{"compound": "Co2Cu4AgPt", "space_group": "Pmm2", "method": "EAM (force field)", "remark": "without LO-TO splitting", "maximum zone-center phonon frequency (no LO-TO splitting) [cm^-1]": 266}
{"compound": "TaRuSi", "space_group": "Pnma", "method": "PET-OMat-S (machine-learned potential)", "remark": "without LO-TO splitting", "maximum zone-center phonon frequency (no LO-TO splitting) [cm^-1]": 407}
{"compound": "Rh4NiSi2", "space_group": "R-3m", "method": "HSE06 hybrid DFT", "remark": "without LO-TO splitting", "maximum zone-center phonon frequency (no LO-TO splitting) [cm^-1]": 331}
{"compound": "Fe3GaZn2", "space_group": "P4/mmm", "method": "r2SCAN meta-GGA", "remark": "without LO-TO splitting", "maximum zone-center phonon frequency (no LO-TO splitting) [cm^-1]": 244}
{"compound": "Fe4RhPd2Ni", "space_group": "P4/mmm", "method": "MACE-MPA-0 (machine-learned potential)", "remark": "without LO-TO splitting", "maximum zone-center phonon frequency (no LO-TO splitting) [cm^-1]": 218}
{"compound": "Zr3TiC2Sn2", "space_group": "P3m1", "method": "PET-OMAD-S (machine-learned potential)", "remark": "without LO-TO splitting", "maximum zone-center phonon frequency (no LO-TO splitting) [cm^-1]": 593}
{"compound": "MnFe3PtNi3", "space_group": "P-4m2", "method": "PET-OMat-S (machine-learned potential)", "remark": "without LO-TO splitting", "maximum zone-center phonon frequency (no LO-TO splitting) [cm^-1]": 275}
{"compound": "C4H10N2S4", "space_group": "P21/c", "system": "at 6 GPa", "method": "rVV10", "remark": "without LO-TO splitting", "maximum zone-center phonon frequency (no LO-TO splitting) [cm^-1]": 3279}
{"compound": "Sc5HfMn4", "space_group": "P4/mmm", "method": "PET-OMat-S (machine-learned potential)", "remark": "doubtful: it relaxed to a cell whose proportions differ from the given one's by over 8%; without LO-TO splitting", "maximum zone-center phonon frequency (no LO-TO splitting) [cm^-1]": 200}
{"compound": "MnFe2B4", "space_group": "Immm", "method": "MACE-MPA-0 (machine-learned potential)", "remark": "without LO-TO splitting", "maximum zone-center phonon frequency (no LO-TO splitting) [cm^-1]": 840}
{"compound": "CoNiAs", "space_group": "P4/nmm", "method": "MACE-MPA-0 (machine-learned potential)", "remark": "without LO-TO splitting", "maximum zone-center phonon frequency (no LO-TO splitting) [cm^-1]": 305}
{"compound": "Si2HCl5", "space_group": "P21/c", "system": "pressurized to 1.5 GPa", "method": "r2SCAN+D3(BJ)", "remark": "without LO-TO splitting", "maximum zone-center phonon frequency (no LO-TO splitting) [cm^-1]": 2307}
{"compound": "ordered Sn0.5Si0.5O2", "space_group": "F-43m", "method": "rigid-ion Morse (force field)", "remark": "without LO-TO splitting", "maximum zone-center phonon frequency (no LO-TO splitting) [cm^-1]": 1030}
{"compound": "Ca3Cu2Hg2P4", "space_group": "P-3m1", "method": "GGA-PBEsol", "remark": "without LO-TO splitting", "maximum zone-center phonon frequency (no LO-TO splitting) [cm^-1]": 265}
{"compound": "Ga4Al3N2As5", "space_group": "Imm2", "method": "PET-OMAD-S (machine-learned potential)", "remark": "without LO-TO splitting", "maximum zone-center phonon frequency (no LO-TO splitting) [cm^-1]": 479}
{"compound": "IrCo4NiGa2", "space_group": "R-3m", "method": "SevenNet-l3i5 (machine-learned potential)", "remark": "without LO-TO splitting", "maximum zone-center phonon frequency (no LO-TO splitting) [cm^-1]": 250}
{"compound": "Pd3Co4Ni", "space_group": "Pm", "method": "MACE-MPA-0 (machine-learned potential)", "remark": "without LO-TO splitting", "maximum zone-center phonon frequency (no LO-TO splitting) [cm^-1]": 252}
{"compound": "CoPtNi2Si4", "space_group": "I4mm", "method": "GGA-PBEsol", "remark": "without LO-TO splitting", "maximum zone-center phonon frequency (no LO-TO splitting) [cm^-1]": 445}
{"compound": "Y3Ru2Al", "space_group": "P4/mmm", "method": "HSE06 hybrid DFT", "remark": "without LO-TO splitting", "maximum zone-center phonon frequency (no LO-TO splitting) [cm^-1]": 247}
{"compound": "Ba2IrNiO6", "space_group": "Fm-3m", "method": "CHGNet 0.3.0 (machine-learned potential)", "remark": "without LO-TO splitting", "maximum zone-center phonon frequency (no LO-TO splitting) [cm^-1]": 615}
{"compound": "TePCl", "space_group": "P3m1", "method": "MACE-MPA-0+D3(BJ) (machine-learned potential)", "remark": "without LO-TO splitting", "maximum zone-center phonon frequency (no LO-TO splitting) [cm^-1]": 294}
{"compound": "Ti2ZrTaW4Si4", "space_group": "Amm2", "method": "GGA-PBEsol", "remark": "without LO-TO splitting", "maximum zone-center phonon frequency (no LO-TO splitting) [cm^-1]": 462}
{"compound": "LaAgO3", "space_group": "Ama2", "method": "GGA-PBEsol", "remark": "without LO-TO splitting", "maximum zone-center phonon frequency (no LO-TO splitting) [cm^-1]": 615}
{"compound": "PbGe13Si2", "space_group": "P3m1", "method": "PET-OMAD-S (machine-learned potential)", "remark": "without LO-TO splitting", "maximum zone-center phonon frequency (no LO-TO splitting) [cm^-1]": 370}